First-principles data

At the r2SCAN level, common salt in Fm-3m (in tension along [100], other stresses relaxed) (remark: past the first instability in r2SCAN) shows a length of the most stretched Na–Cl bond at 10.6% tensile strain of 3.096 Å, a length of the most stretched Na–Cl bond at 11.2% tensile strain of 3.113 Å, a length of the most stretched Na–Cl bond at 11.9% tensile strain of 3.131 Å, a length of the most stretched Na–Cl bond at 12.5% tensile strain of 3.148 Å, a length of the most stretched Na–Cl bond at 13.1% tensile strain of 3.166 Å and a length of the most stretched Na–Cl bond at 13.8% tensile strain of 3.183 Å.